Simulation summary

baddeleyite-type HfO₂, C_O–Ti_Hf, charge +4, at a 3-fold site of O, C1 symmetry, local vibrational mode: the 2nd highest of 3, mainly a stretch of O-C by r²SCAN (remark: its lab check passed, but had no case like this) -> harmonic isotopic shift Δν relative to ¹²C on ¹³C labeling of the defect's C atom -30.2 cm^-1, change in harmonic vibrational frequency on ¹⁸O labelling of one ¹⁶O lying 1.34 Å from the C of the defect -17.1 cm^-1
gas-phase dissociative ionization e⁻ + InEt(hmds) → In(hmds)⁺ + C2H5 + 2 e⁻, hmds: bis(trimethylsilyl)amido by r2SCAN-D4//ωB97X-D3(BJ) (remark: not checked against measurements) -> thermochemical threshold at 0 K 7.91 eV
bare W(110) slab, reaction HfCp2Cl2 → Hf(C5H5)2Cl* + Cl* (HfCp2Cl2 = dichlorobis(cyclopentadienyl)hafnium) at a full inhibitor layer of acetic acid (bound by AcOH → C2H3O2* + ½ H2; 7.4 per nm²), less one molecule per cell,, 1.48 nm² supercell by rev-vdW-DF2//r2SCAN+rVV10 (remark: not checked against measurements; a product has no bond to the surface, and might desorb; the inhibitors move aside, over an unknown barrier) -> ΔE, separated reactants → adsorbed products 0.62 eV
the gas-phase dissociative ionization e⁻ + HfCp2H2 → HfCp2H + H⁺ + 2 e⁻ by r2SCAN-D4//ωB97X-D3(BJ) (remark: not checked against measurements) -> thermochemical threshold at 0 K 16.65 eV
Si(100)-(2×1), with one H on each dimer atom, carrying the product of MoO2Br2 → MoOBr2(H)* + O* (with what it took from the surface in brackets), reaction MoHOBr2* + H2 → MoH2Br2(OH)*, 1.18 nm² supercell by r2SCAN+rVV10 (remark: not checked against measurements) -> ΔE, separated reactants → adsorbed products 0.52 eV
the gas-phase dissociative ionization e⁻ + SO2I2 → SOI2 + O⁺ + 2 e⁻ by B2GP-PLYP-D3(BJ)//ωB97X-D3(BJ) (remark: not checked against measurements) -> thermochemical threshold at 0 K 17.55 eV
gas-phase ion-pair dissociation e⁻ + MoHCl₂ → MoCl₂⁺ + H⁻ + e⁻ by CCSD(T)//ωB97X-D3(BJ) (remark: not checked against measurements) -> thermochemical threshold at 0 K 10.36 eV
amorphous In-Ga-Zn oxide (In:Ga:Zn = 1:1:4), O atom (bonded to 1 Ga and 3 Zn; 3.04 Å from the defect) at an O vacancy (charge 0; the missing O was bonded to 1 Ga and 3 Zn; nearest metals Zn at 1.5 Å, Ga at 1.6 Å, Zn at 2.2 Å, Zn at 2.6 Å and Zn at 2.8 Å) by LAK on r2SCAN geometries (remark: such values missed their lab check; a learned potential made the glass; includes a lasting rearrangement of the glass) -> ¹⁷O NMR quadrupolar coupling parameter C_Q -2.40 MHz